Within DFT-r2SCAN, Ba2Mg2CuAg (space group Imma) is found to have a mean interatomic distance between silver and its 4 nearest neighbouring atoms of 2.870 angstrom.
Ag2In2Se3Te (space group C2) was studied in DFT-HSE06, where its mean interatomic distance between silver and its 4 nearest neighbouring atoms equals 2.712 angstrom.